Calculated properties

formula  case  functional  remark  result
bare tungsten (110) substrate  band of the W-O stretch of O bonded to C and W (mixed with the symmetric W-C stretch of C bonded to Mo, O and three W; 2 modes per cell) at the reacting site after the step Mo(CO)6 → Mo(CO)5* + CO*, 1.1 nm² supercell  rev-vdW-DF2  the product may have lower forms  mean bond distance of the stretching bonds 2.082 Å
α-cristobalite SiO2(101) with 4.9 single silanols per nm²  band of the Si-O stretch of OH bonded to Si (one mode per cell) at the reacting site after the step O-H* + Hf(OEt)4 → O-Hf(OEt)3* + EtOH, 1.6 nm² cell  r2SCAN+rVV10  the product may have lower forms  mean bond distance of the stretching bonds 1.612 Å; longitudinal Cartesian force constant between the bonded atoms 28.4 eV/Å²
otherwise H-covered Si(111)  band of the Si-H stretch of SiH3 bonded to Si (one mode per cell) at the reacting site after the step Si2H6(g) → Si2H5* + H* (at two neighbouring top atoms (bare Si and bare Si)), 1.2 nm² cell  rev-vdW-DF2  the product may have lower forms  mean bond distance of the stretching bonds 1.496 Å
amorphous Al2O3 with 7.2 OH per nm²  band of the O-H stretch of hydrogen-bonded OH bonded to three Al (one mode per cell) at the reacting site before the step O-H* + HfCl4 → O-HfCl3* + HCl, 1.1 nm² cell  r2SCAN+rVV10  one small patch, and a learned potential made the glass; other bonds also changed, which the equation doesn't show  mean bond distance of the stretching bonds 1.053 Å; longitudinal Cartesian force constant between the bonded atoms 17.4 eV/Å²; H···O H-bond distance 1.47 Å
bare Co(0001)  band of the symmetric Co-Cl stretch of Cl bonded to three Co (mixed with the motion of the slab's own bonds; one mode per cell) at the reacting site after the step MoO2Cl2 → MoO2Cl* + Cl*, 0.8 nm² cell  GGA-PBEsol  the product may have lower forms  mean bond distance of the stretching bonds 2.285 Å
hydroxylated bixbyite-phase Y2O3(111) with 3.1 × 10¹⁴ bridging OH per cm²  band of the symmetric Si-C stretch of CH3 bonded to Si (one mode per cell) at the reacting site after the step O-H* + SiMe3(NMe2) → O-SiMe3* + HNMe2, 1.9 nm² supercell  rev-vdW-DF2  the product may have lower forms  mean bond distance of the stretching bonds 1.890 Å
bare molybdenum (110) substrate  band of the symmetric C-H stretch of CH3 bonded to Si (one mode per cell) at the reacting site before the step Cl* + SiMe3* → SiMe3Cl (earlier: SiMe3Cl dissociates at its bond to Cl), 1.1 nm² supercell  r2SCAN+rVV10  -  mean bond distance of the stretching bonds 1.095 Å; longitudinal Cartesian force constant between the bonded atoms 29.8 eV/Å²
bare rhodium (111) substrate  band of the symmetric In-C stretch of CH3 bonded to In (one mode per cell) at the reacting site after the step InMe3 → InMe2* + Me*, 1.0 nm² supercell  GGA-PBEsol  the product may have lower forms  mean bond distance of the stretching bonds 2.191 Å
NH2/NH-terminated β-Si3N4(0001) (6.0 NH2 nm⁻², 6.0 NH nm⁻²)  band of the antisymmetric N-H stretch of weakly hydrogen-bonded NH2 bonded to Si (one mode per cell) at the reacting site before the step N-H* + B2H6 → N-B2H5* + H2, 1.5 nm² supercell  GGA-PBEsol  -  mean bond distance of the stretching bonds 1.023 Å
bare ruthenium (0001) substrate  band of the symmetric C-H stretch of CH3 bonded to O (one mode per cell) at the reacting site before the step OMe* → O* + CH3* (earlier: OMe is adsorbed alone), 1.0 nm² supercell  rev-vdW-DF2  -  mean bond distance of the stretching bonds 1.102 Å
amorphous InGaZnO4 with 6.9 OH/nm²  band of the Mo-O stretch of O bonded to Mo (one mode per cell) at the reacting site after the step O-MoO2Cl* + H2O → O-MoO2(OH)* + HCl (earlier: MoO2Cl2 binds at O-H and loses Cl as HCl), 1.2 nm² supercell  GGA-PBEsol  one small patch, and a learned potential made the glass; the product may have lower forms  mean bond distance of the stretching bonds 1.712 Å
Ir(111), with a quarter layer of O in fcc hollows (2×2)  band of the C-C stretch of CH bonded to two C and Ir (mixed with the bend of CH bonded to two C and Ir; the higher in wavenumber of 2 such; one mode per cell) at the reacting site after the step RuCp2 → Ru(C5H5)* + C5H5*, 1.0 nm² supercell  rev-vdW-DF2  the product may have lower forms  mean bond distance of the stretching bonds 1.429 Å